Simulation summary

Hf₃TiAu₄ in Fmm2 / r2SCAN / volume: 19 Å³/atom
La₄Sc in I4/mmm / PBEsol / volume: 32 Å³/atom
In₅Ga₃Te₂Se₆ in Cm / rVV10 / volume: 30 Å³/atom
CoIn6 in P4/mmm / MACE-MPA-0 (machine-learned potential) / volume: 24 Å³/atom